Simulation summary

Na3H2F (space group I4/mmm)
functional: GGA-PBEsol
wavenumber of the lowest-lying optical phonon at the Brillouin zone centre (negative if imaginary): 125.0 cm-1

LuNi4Au (space group F-43m), fixed HfNi4Au cell
functional: PET-OMat-S (machine-learned potential)
wavenumber of the lowest-lying optical phonon at the Brillouin zone centre (negative if imaginary): 114.7 cm-1

MgTiRuIr (space group F-43m), +2% biaxial strain in (111), no Poisson relaxation
functional: r²SCAN
wavenumber of the lowest-lying optical phonon at the Brillouin zone centre (negative if imaginary): 148.2 cm-1

InB3P3Sb (space group R3m)
functional: r²SCAN
wavenumber of the lowest-lying optical phonon at the Brillouin zone centre (negative if imaginary): 57.51 cm-1

TiIr7 (space group Fm-3m), +2% biaxial strain in the (001) plane, other dimensions held
functional: GGA-PBEsol
wavenumber of the lowest-lying optical phonon at the Brillouin zone centre (negative if imaginary): 94.66 cm-1

vanadium ditelluride (VTe2) (space group P-3m1)
functional: r2SCAN+D3(BJ)
remark: doubtful: the cells may be in different spin or electronic states, so their differences needn't come from the stated change
wavenumber of the lowest-lying optical phonon at the Brillouin zone centre (negative if imaginary): 77.64 cm-1

Al2BiSbTe4 (space group P2/m), external pressure of 3 GPa
functional: MACE-MPA-0 (machine-learned potential)
wavenumber of the lowest-lying optical phonon at the Brillouin zone centre (negative if imaginary): -61.89 cm-1

CsNaS (space group P-6m2)
functional: GGA-PBEsol
wavenumber of the lowest-lying optical phonon at the Brillouin zone centre (negative if imaginary): 70.47 cm-1
ε_∞ (isotropic average): 3.916
mean long-wavelength refractive index: 1.979

ordered In0.6Ga0.4P0.4Sb0.6 (space group R3m), under uniaxial strain of +1% in the [0001] direction
functional: SevenNet-l3i5 (machine-learned potential)
wavenumber of the lowest-lying optical phonon at the Brillouin zone centre (negative if imaginary): 26.12 cm-1

GeBi2Te4 (space group R-3m), -3.6% uniaxial strain along [1-100], other dimensions held
functional: r2SCAN+rVV10
wavenumber of the lowest-lying optical phonon at the Brillouin zone centre (negative if imaginary): 29.78 cm-1

Mg2CuSn (space group P4/mmm)
functional: PET-MAD-S 1.6 (machine-learned potential)
wavenumber of the lowest-lying optical phonon at the Brillouin zone centre (negative if imaginary): 78.66 cm-1

GaAlN2 (space group P4/mmm), at 6 GPa
functional: PET-OMat-S (machine-learned potential)
wavenumber of the lowest-lying optical phonon at the Brillouin zone centre (negative if imaginary): 226.8 cm-1

Ca3GeO (space group Imma)
functional: MACE-MPA-0 (machine-learned potential)
wavenumber of the lowest-lying optical phonon at the Brillouin zone centre (negative if imaginary): -47.48 cm-1

Ag2Cu (space group P4/nmm)
functional: EAM (force field)
wavenumber of the lowest-lying optical phonon at the Brillouin zone centre (negative if imaginary): 63.92 cm-1

HfTiRuZn (space group I4/mmm)
functional: r²SCAN
wavenumber of the lowest-lying optical phonon at the Brillouin zone centre (negative if imaginary): 105.4 cm-1

Au2CuSbS4 (space group I-42m), on the lattice of Ag2CuSbS4
functional: r²SCAN
wavenumber of the lowest-lying optical phonon at the Brillouin zone centre (negative if imaginary): -53.39 cm-1

MgHfZn (space group I4mm)
functional: HSE
wavenumber of the lowest-lying optical phonon at the Brillouin zone centre (negative if imaginary): 139.6 cm-1

SrPt6B2 (space group P6/mmm)
functional: GGA-PBEsol
wavenumber of the lowest-lying optical phonon at the Brillouin zone centre (negative if imaginary): 84.51 cm-1
basal-plane ρ_e-ph at 300 K: 8.516 micro-ohm cm
ρ_ph(300 K) along c: 7.066 micro-ohm cm
electron-phonon coupling strength λ: 0.188
electron MFP at 300 K: 19.32 nm

bismuth tetroxide (BiO2) (space group C2/c), under uniaxial strain of +2% in the [001] direction
functional: GGA-PBEsol
wavenumber of the lowest-lying optical phonon at the Brillouin zone centre (negative if imaginary): 52.09 cm-1
ε_∞ (isotropic average): 7.326
mean long-wavelength refractive index: 2.707

Cs2PoBrCl5 (space group I4mm)
functional: r²SCAN
wavenumber of the lowest-lying optical phonon at the Brillouin zone centre (negative if imaginary): 34.42 cm-1
ε_∞ (isotropic average): 3.109
mean long-wavelength refractive index: 1.763
refractive index difference n_e − n_o: 0.038

calcium tin oxide (CaSnO3) (space group R-3), under uniaxial strain of -1% in the [11-20] direction
functional: MACE-MPA-0 (machine-learned potential)
wavenumber of the lowest-lying optical phonon at the Brillouin zone centre (negative if imaginary): 142.8 cm-1

WCuAl (space group Fmmm)
functional: HSE
wavenumber of the lowest-lying optical phonon at the Brillouin zone centre (negative if imaginary): 103.8 cm-1

W2HfSi2C5 (space group P3m1), on the lattice of W2TiSi2C5
functional: PET-MAD-S 1.6 (machine-learned potential)
wavenumber of the lowest-lying optical phonon at the Brillouin zone centre (negative if imaginary): 42.91 cm-1

sodium hydrogen selenide (NaHSe) (space group I4mm)
functional: vdW-DF2
wavenumber of the lowest-lying optical phonon at the Brillouin zone centre (negative if imaginary): 90.03 cm-1

ordered Ti2BiSb2.5As0.5 (space group Amm2), -1.2% (010) biaxial strain
functional: r²SCAN
wavenumber of the lowest-lying optical phonon at the Brillouin zone centre (negative if imaginary): 60.80 cm-1

Ca2CdO3 (space group Immm)
functional: r2SCAN+D3(BJ)-ATM
wavenumber of the lowest-lying optical phonon at the Brillouin zone centre (negative if imaginary): -194.3 cm-1
ε_∞ (isotropic average): 4.362
mean long-wavelength refractive index: 2.089

Zr2VRh (space group P4/mmm)
functional: optPBE-vdW
wavenumber of the lowest-lying optical phonon at the Brillouin zone centre (negative if imaginary): 114.6 cm-1

MgLi2SiTe4 (space group I-42m), -1% uniaxial strain along [100]
functional: r²SCAN
wavenumber of the lowest-lying optical phonon at the Brillouin zone centre (negative if imaginary): 50.65 cm-1
ε_∞ (isotropic average): 5.610
mean long-wavelength refractive index: 2.369

TiSnS2Se2 (space group P-3m1)
functional: HSE06+D3(BJ)
wavenumber of the lowest-lying optical phonon at the Brillouin zone centre (negative if imaginary): 32.91 cm-1

Hf4CN3 (space group Pmmm)
functional: GGA-PBEsol
wavenumber of the lowest-lying optical phonon at the Brillouin zone centre (negative if imaginary): 109.3 cm-1
electron-phonon coupling strength λ: 0.561
electron MFP at 300 K: 7.495 nm

KScHf2O6 (space group Imm2)
functional: SevenNet-0 (machine-learned potential)
wavenumber of the lowest-lying optical phonon at the Brillouin zone centre (negative if imaginary): -66.68 cm-1

AgBiF4 (space group I41/amd), +1.6% (001) biaxial strain
functional: CAM-B3LYP
wavenumber of the lowest-lying optical phonon at the Brillouin zone centre (negative if imaginary): -46.73 cm-1